Crystal; Space group; Case; Theory; Remark; Result
theta-alumina; -; N-vacancy pair (NO–VAl), charge +3, spin 1/2, on the Al site with 4 O at a mean 1.77 Å and the O site with 3 Al at a mean 1.83 Å, about Cs symmetry, nucleus: O with 3 Al at 1.78 to 1.86 Å, 3.75 Å from the atom with the most spin; PBEsol on HSE06 geometries; -; "isotropic hyperfine interaction with the oxygen-17 nucleus -7.06 MHz; anisotropic part b of the ¹⁷O hyperfine interaction (A∥ = a_iso + 2b) -2.15 MHz; ¹⁷O quadrupolar coupling constant CQ 3.40 MHz; net spin within the atom's Voronoi cell 0.013 electrons"
one Ne atom on free-standing graphene with a divacancy whose 4 rim atoms are replaced by N; -; -; transition-state theory on r2SCAN+rVV10; "not checked against measurements; rough, by a factor of ten or more; no tunnelling"; "log₁₀ of the per-pore translocation rate in s⁻¹ from gas at 25 °C and 1 bar -47.0; log10 of the pre-exponential factor in s⁻¹ for permeation per pore from the gas at 1 bar and 25 °C 5.4; log₁₀ of the per-pore translocation rate in s⁻¹ from gas at 400 °C and 1 bar -17.5; log10 of the pre-exponential factor in s⁻¹ for permeation per pore from the gas at 1 bar and 400 °C 5.7"
GaAlSb₂; P4̄m2, No. 115; Al-site Na (NaAl), alloy with an ordered atomic arrangement; r2SCAN+rVV10; -; "nearest-neighbour distance dNN of Na (neighbour: Sb), charge 0 2.83 angstrom; distance of the Na atom from the lattice site, charge 0 0.61 angstrom"
PtAl₂ (platinum dialuminide); Fm3̄m, No. 225; Al-site Mg (MgAl), chemical potentials bounded by the elemental phases or spontaneous vacancy formation, competing compounds not considered; PBEsol on r2SCAN geometries; not checked against measurements; "Mg impurity formation energy in the Pt-rich limit, referenced to bulk Mg -0.76 eV; Mg impurity formation energy in the Al-rich limit, referenced to bulk Mg 0.54 eV"
amorphous indium-zinc oxide (1:1 In:Zn); -; "O atom (bonded to 1 In and 3 Zn; to 2 In and 2 Zn without the defect; 1.99 Å from the defect) at an O vacancy holding one H (charge -1; as H on metal; the missing O was bonded to 1 In and 2 Zn; nearest metals Zn at 1.7 Å, Zn at 1.9 Å, In at 2.1 Å, Zn at 3.3 Å and Zn at 3.5 Å)"; r2SCAN; "not checked against measurements; a learned potential made the glass; it may ionize in a larger cell; metals trap two of the electrons, and in HSE06 such forms are almost never as stable as charge +1; without the cell's charged background, about 0.2 eV higher per unit of positive charge; with the core hole its sign may differ"; "initial-state chemical shift of the O 1s binding energy from its mean in the defect-free film -0.01 eV; initial-state O 1s core-level shift (CLS) from the same atom's binding energy in the pristine structure -0.07 eV"
amorphous gallium-zinc oxide (2:1 Ga:Zn); -; "O atom (neighbours Ga at 1.83 Å (which has 4 O), Ga at 1.88 Å (5 O), Ga at 1.91 Å (4 O); 3.2 Å from the defect) at an O vacancy (charge 0; the missing O was bonded to 2 Ga and 1 Zn; nearest metals Ga at 1.5 Å, Ga at 1.6 Å, Zn at 3.3 Å, Ga at 3.3 Å and Ga at 3.5 Å)"; LAK ΔSCF on r2SCAN geometries; "not checked against measurements; a learned potential made the glass"; ΔEB(O 1s) with respect to the pristine-film O average -0.15 eV
Si₀.₅Ge₀.₅(100)(2×1) with two H per dimer (one on each atom); -; etch step H2O2(g) → H2O (near the surface, with no covalent bond to it) + O (on the site's neighbour Si and a further Ge), with the surface's Si-Ge parted (the first reaction of H2O2 near the Si-Si back bond of (*Ge)(*GeH)(*Si)SiH), near the site: one Si that starts bonded to Si at 2.36, Si at 2.36, Si at 2.39 and Ge at 2.41 Å, 1.22 nm² cell; RPBE//r2SCAN+rVV10; "not checked against measurements; one random arrangement of the alloy"; "adsorption energy ΔE_ads of the unreacted species (more negative = more strongly bound) 0.15 eV; relative energy of the product (separated reactants = 0) -3.28 eV"
NbSi₂ (niobium disilicide); P6₂22, No. 180; Si-site Sb (SbSi), chemical potentials bounded by the elemental phases or spontaneous vacancy formation, competing compounds not considered; RPBE on r2SCAN geometries; not checked against measurements; "Sb impurity formation energy in the Nb-rich limit, referenced to bulk Sb 0.76 eV; Sb impurity formation energy in the Si-rich limit, referenced to bulk Sb 1.55 eV"